Ba3Al2Si4 (C2/m) was studied in r2SCAN, where its nearest-neighbour Si–Si distance equals 2.39 angstrom, its Al–Si nearest-neighbor distance equals 2.46 angstrom and its Ba–Si nearest-neighbor distance equals 3.44 angstrom.
Within r2SCAN, YCu3Zn2 (P6/mmm) is found to have a Cu–Zn nearest-neighbor distance of 2.50 angstrom and an Y–Zn nearest-neighbor distance of 2.97 angstrom.
Within r²SCAN+U, RbUTiO5 (C2/c) is found to have a Ti–O nearest-neighbor distance of 1.82 angstrom, a U–O nearest-neighbor distance of 2.10 angstrom and a Rb–O nearest-neighbor distance of 2.72 angstrom.
NbZnGa2 (P4/mmm) was studied in r2SCAN, where its Nb–Ga nearest-neighbor distance equals 2.77 angstrom and its Zn–Ga nearest-neighbor distance equals 2.77 angstrom.
CaCu2AlSi (Imm2) was studied in r2SCAN, where its Cu–Si nearest-neighbor distance equals 2.34 angstrom, its Cu–Al nearest-neighbor distance equals 2.47 angstrom and its Ca–Cu nearest-neighbor distance equals 3.07 angstrom.
Within r²SCAN+rVV10, Ca(ClO2)2 (Ccce) is found to have a Cl–O nearest-neighbor distance of 1.57 angstrom and a Ca–O nearest-neighbor distance of 2.45 angstrom.
Sr2RhGa (R3m) was studied in r²SCAN+rVV10, where its Rh–Ga nearest-neighbor distance equals 2.47 angstrom, its Sr–Rh nearest-neighbor distance equals 3.24 angstrom and its Sr–Ga nearest-neighbor distance equals 3.25 angstrom.
Cd2Ru(CN)6 (P-31m) was studied in r2SCAN, where its C–N nearest-neighbor distance equals 1.17 angstrom, its Ru–C nearest-neighbor distance equals 2.00 angstrom and its Cd–N nearest-neighbor distance equals 2.36 angstrom.
InAlWO6 (P-31c) was studied in r2SCAN, where its Al–O nearest-neighbor distance equals 1.90 angstrom, its W–O nearest-neighbor distance equals 1.91 angstrom and its In–O nearest-neighbor distance equals 2.19 angstrom.
Within r2SCAN, CaNiAgGe2 (I-4m2) is found to have a nearest-neighbour Ge–Ge distance of 2.48 angstrom, an Ag–Ge nearest-neighbor distance of 2.49 angstrom, a Ni–Ge nearest-neighbor distance of 2.49 angstrom and a Ca–Ge nearest-neighbor distance of 3.24 angstrom.
Ac2RhSi3 (Fmmm) was studied in r2SCAN, where its Rh–Si nearest-neighbor distance equals 2.43 angstrom, its nearest-neighbour Si–Si distance equals 2.44 angstrom, its Ac–Rh nearest-neighbor distance equals 3.32 angstrom and its Ac–Si nearest-neighbor distance equals 3.32 angstrom.
Within r²SCAN+rVV10, CeYGeCl2 (P3m1) is found to have an Y–Cl nearest-neighbor distance of 2.84 angstrom, an Y–Ge nearest-neighbor distance of 2.90 angstrom and a Ce–Cl nearest-neighbor distance of 2.91 angstrom.